Computed values

Calculations on tetragonal Mn₂Sc₂Si₂C in I4/mmm, no. 139 with r2SCAN yield a largest spin magnetic moment in an atom-centered sphere of 2.61 μ_B and an energy difference E_non-AM − E_AM between the most stable non-altermagnetic and altermagnetic orders of -167 meV per magnetic atom.
With r2SCAN, we obtain for cubic Ca₇Ba in Fm3̄m, no. 225 a rigidity modulus of 8.9 GPa, an elastic modulus of 22.4 GPa, a Poisson coefficient of 0.26, a ρ of 1.89 g/cm3, a bulk modulus under hydrostatic loading of 15.5 GPa and a universal anisotropy factor A_U of 3.6.
With r2SCAN, we obtain for tetragonal PbLi₂Cl₄ in I4̄2d, no. 122 a hull distance of 38 meV/atom, an E_coh per atom of 3.34 eV per atom, a ρ of 3.68 g/cm3 and a formation energy per atom including spin-orbit coupling of -1.698 eV per atom.
Calculations on monoclinic ErPrNa₂Se₄ in P2/m, no. 10 with r²SCAN+rVV10 yield a nearest-neighbour Er–Se distance of 2.85 Å, a nearest-neighbour Pr–Se distance of 2.95 Å and a nearest-neighbour Na–Se distance of 2.97 Å.